{"compound": "C8H7IO2Ru", "space_group": "P-1", "method": "DFT-LDA", "electron effective mass [mₑ]": 1.99}
{"compound": "rhombohedral F6 Ra1 Sn1", "space_group": "R-3, no. 148", "method": "r²SCAN", "electron effective mass [mₑ]": 0.57}
{"compound": "monoclinic K1 Li1 O4 Zn3", "space_group": "Cm, no. 8", "system": "under biaxial strain of +1.5% in the (001) plane", "method": "GGA-PBEsol", "electron effective mass [mₑ]": 0.28}
{"compound": "CdGa2O4 spinel", "system": "at 4 gigapascals", "method": "GLLB-SC", "electron effective mass [mₑ]": 0.27}
{"compound": "tetragonal Cl1 Eu1 F1", "space_group": "P4/nmm, no. 129", "system": "+1% uniaxial deformation along [001]", "method": "r²SCAN", "electron effective mass [mₑ]": 0.71}
{"compound": "PbHg4S5", "space_group": "I-4m2", "method": "r²SCAN", "electron effective mass [mₑ]": 0.15}
{"compound": "trigonal As2 Ba3 S8", "space_group": "P-3m1, no. 164", "method": "mBJ", "electron effective mass [mₑ]": 0.47}
{"compound": "monoclinic C16H6F4N2O2", "space_group": "P21/c, no. 14", "system": "at 2 gigapascals", "method": "r2SCAN+D3(BJ)-ATM", "electron effective mass [mₑ]": 3.91}
{"compound": "hexagonal Ca1 O3 Pd1", "space_group": "P63/mmc, no. 194", "method": "DFT-LDA", "electron effective mass [mₑ]": 0.87}
{"compound": "trigonal Cd1 Mg1 Se6 Zn4", "space_group": "P3m1, no. 156", "system": "-1.5% uniaxial deformation along [1-100]", "method": "HSE", "electron effective mass [mₑ]": 0.14}
{"compound": "tetragonal Ba1 Bi1 F1 Se2", "space_group": "P4/nmm, no. 129", "system": "+0.5% uniaxial deformation along [110]", "method": "GGA-PBEsol", "electron effective mass [mₑ]": 0.14}
{"compound": "orthorhombic Hg2 Mg1 S1 Se2", "space_group": "Cmc21, no. 36", "method": "GGA-PBEsol", "electron effective mass [mₑ]": 0.05}
{"compound": "orthorhombic As1 Cu2 K4 Sb1", "space_group": "Amm2, no. 38", "system": "-2% uniaxial deformation along [100]", "method": "GGA-PBEsol", "electron effective mass [mₑ]": 0.36}
{"compound": "orthorhombic Cu1 La1 O3", "space_group": "Ama2, no. 40", "method": "r²SCAN", "electron effective mass [mₑ]": 2.57}
{"compound": "monoclinic Ag1 Bi2 F1 S3", "space_group": "P21/m, no. 11", "method": "PBEsol+D3", "electron effective mass [mₑ]": 0.35}
{"compound": "monoclinic H1 Na1 Se1", "space_group": "P21/m, no. 11", "system": "+0.75% [001]/[010] shear strain", "method": "GLLB-SC", "electron effective mass [mₑ]": 0.35}
{"compound": "Ca3Mg6Sb2PAs3", "space_group": "P31m", "method": "BEEF-vdW", "electron effective mass [mₑ]": 0.37}
{"compound": "tetragonal Mg1 O2 Zn1", "space_group": "I-42d, no. 122", "system": "under biaxial strain of +1.5% in the (001) plane", "method": "GGA-PBEsol", "electron effective mass [mₑ]": 0.27}
{"compound": "orthorhombic O3 Si1 Zn1", "space_group": "Amm2, no. 38", "method": "SOGGA", "electron effective mass [mₑ]": 0.41}
{"compound": "orthorhombic Os1 P4", "space_group": "C2221, no. 20", "method": "r²SCAN", "electron effective mass [mₑ]": 0.34}
{"compound": "rhombohedral La2 O6 Ru1 Sr1", "space_group": "R-3, no. 148", "method": "r²SCAN", "remark": "doubtful", "electron effective mass [mₑ]": 2.70}
{"compound": "monoclinic Be3 Hg2 Se3 Te2", "space_group": "Cm, no. 8", "method": "GGA-PBEsol", "electron effective mass [mₑ]": 0.11}
{"compound": "monoclinic C2H6Cd", "space_group": "P21/c, no. 14", "method": "HSE06+D3", "electron effective mass [mₑ]": 0.98}
{"compound": "rhombohedral Ba2 La1 O6 Ta1", "space_group": "R-3, no. 148", "method": "HSE", "electron effective mass [mₑ]": 0.76}
{"compound": "orthorhombic F8 Tl1 V1", "space_group": "Amm2, no. 38", "system": "-1% uniaxial deformation along [001]", "method": "WC", "electron effective mass [mₑ]": 0.48}
{"compound": "monoclinic C3 Si2", "space_group": "C2/m, no. 12", "method": "PBEsol+D3(BJ)", "electron effective mass [mₑ]": 0.58}
{"compound": "KTlI2", "space_group": "R-3m", "method": "r²SCAN", "electron effective mass [mₑ]": 0.43}
{"compound": "monoclinic C24 F16 N2", "space_group": "P21/c, no. 14", "method": "DFT-LDA", "electron effective mass [mₑ]": 6.60}
{"compound": "tetragonal Ag1 Cd1 Cu1 S4 Si1", "space_group": "I-4, no. 82", "method": "AM05", "electron effective mass [mₑ]": 0.18}
{"compound": "tetragonal Ge1 Pb4 S5", "space_group": "I4, no. 79", "method": "GLLB-SC", "electron effective mass [mₑ]": 0.27}
{"compound": "Ga2Se3S2", "space_group": "Cm", "method": "r²SCAN", "remark": "doubtful", "electron effective mass [mₑ]": 0.31}
{"compound": "CsCl-type MgO", "system": "at 12 gigapascals", "method": "TPSS", "electron effective mass [mₑ]": 0.30}